DFT results

At the HSE06-D3(BJ)//r²SCAN+rVV10 level, the reaction Si2H6(g) → Si2H5* + H* (dissociative adsorption; Si2H5 goes to the Ge atom and H to the Si atom) at neighbouring atoms of two dimers in one row (bare Si and bare Ge) on clean silicon (001) surface with a 2×1 reconstruction (A = 2.36 nm² per surface cell) (remark: not checked against measurements) shows an adsorption energy before reaction (negative if bound) of -0.81 eV. According to optB88-vdW//rev-vdW-DF2, CH2CC adsorbed on Co(0001) (remark: the same calculation in rev-vdW-DF2 missed its lab check) has a formation energy (against CH4(g) and H2(g)) of 3.67 eV. According to r²SCAN+rVV10, one NO molecule in organosilicate glass (SiCOH) with CH3/Si = 1/3 (Si30C10O55H30 model) (bottleneck geometry for a single cell: centre to nearest atom of the empty glass 1.45 Å, shortest guest–glass separation N···H 2.37 Å) (remark: not checked against measurements; the glass is a bond-switching model; the search can miss sites where the gas takes an electron or reacts) has a barrier to permeation (highest point of the easiest path through the glass, relative to the free gas) of 0.33 eV and a zero-point correction to the barrier to permeation of 0.04 eV. At the LAK on r²SCAN geometries level, an O atom (neighbours Zn at 1.87 Å (which has 4 O), Zn at 1.89 Å (4 O), Zn at 1.89 Å (5 O); 1.98 Å from the defect) at an O vacancy (charge +2; the missing O was bonded to 1 Ga and 3 Zn; nearest metals Zn at 1.8 Å, Zn at 2.3 Å, Zn at 2.3 Å, Ga at 2.3 Å and Ga at 3.2 Å) in amorphous In-Ga-Zn-O (In:Ga:Zn = 1:1:4) (remark: such values missed their lab check; a learned potential made the glass; includes a lasting rearrangement of the glass) shows a quadrupole coupling C_Q of ¹⁷O of 3.35 MHz and a field-gradient asymmetry η of 0.25. According to DD-PBE0, interstitial O in amorphous In-Ga-Zn oxide (In:Ga:Zn = 1:2:1) (at a site where it rests at charge 0 as a peroxide ion, with O bonded to In at 2.14 Å, In at 2.20 Å, and O bonded to Zn at 2.01 Å, Zn at 2.21 Å, In at 2.25 Å) (remark: a learned potential made the glass; not checked against measurements, and a related check on crystals missed; a single hole may be bound too weakly; one site in one model) has an effective correlation energy U of -1.28 eV. At the r²SCAN+rVV10//rev-vdW-DF2 level, SiF3I on MnP-type RhSi(011), Si-terminated, in the b < a < c axis setting (remark: the same calculation in rev-vdW-DF2 missed its lab check) shows an adsorption energy (negative if bound) of -0.51 eV and a formation energy (against HF(g), SiH4(g), HI(g) and H2(g)) of -5.24 eV. According to HSE06 on r²SCAN geometries, an O atom (bonded to 3 In and 1 Zn; 3.61 Å from the defect) at interstitial H (charge +1; as a hydroxyl; nearest metals Zn at 2.5 Å, In at 2.7 Å, In at 2.7 Å, In at 2.7 Å and Zn at 2.9 Å) in amorphous In-Ga-Zn-O (In:Ga:Zn = 2:1:3) (remark: such values missed their lab check; a learned potential made the glass; includes a lasting rearrangement of the glass) has a quadrupole coupling C_Q of ¹⁷O of -3.42 MHz. At the transition-state theory on r²SCAN+rVV10 level, the reaction Mo(CO)6 → Mo(CO)5* + CO at a full inhibitor layer of hexafluoroacetylacetone (enol) (bound by Hhfac + NH2* → C5HO2F6* + NH3; 1.7 per nm²) on a-Si3N4 surface bearing 4.3 NH2 groups and 4.3 NH groups per nm² (at a gas pressure of 10 Pa, in a 1.16 nm² simulation cell) (remark: not checked against measurements; its edge-sharing tetrahedra may be unusually reactive; one patch of a glass that a learned potential made; the slab has a lower form; with estimated vibrations) shows a log10 of the prefactor of the reaction from the adsorbed state in s⁻¹ (250 °C) of 12.2 and a log10 of the rate constant of the reaction from the adsorbed state in s⁻¹ (250 °C) of -7.3. According to r2SCAN, Ni substituting for Ru at the (112) antiphase boundary in RuAl (ruthenium aluminide) (Pm-3m) (R = 1/2[11-1], after in-plane sliding away from the ideal structure) has a Bader charge of Ni (on the site nearest the fault plane) of -0.84 e, a distance from Ni to its nearest atom (on the site nearest the fault plane) of 2.497 Å, a Bader charge of Ni (far from the fault) of -1.06 e, a distance from Ni to its nearest atom (far from the fault) of 2.586 Å and a relaxation volume (far from the fault) of -2.6 Å³. According to DD-PBE0 on HSE06 geometries, B on Si's site next to interstitial Cr in diamond cubic Si (Fd-3m) (charge 0, spin 5/2, about C3v symmetry) has a net spin on all the B atoms of 0.08 electrons, a net spin on all the Cr atoms of 3.54 electrons and a net spin on all the Si atoms of 1.38 electrons. At the rev-vdW-DF2 level, the elementary step NH2N* + * → NH2* + N* on Mo(110) (remark: not checked against measurements) shows a reaction energy (each species adsorbed separately) of -1.86 eV. According to RPBE//rev-vdW-DF2, chd adsorbed on Ru/Si-terminated CsCl-type RuSi(110) (chd: 1,3-cyclohexadiene) (remark: the same calculation in rev-vdW-DF2 missed its lab check) has an adsorption energy (negative if bound) of -0.05 eV and a formation energy (against CH4(g) and H2(g)) of 7.21 eV.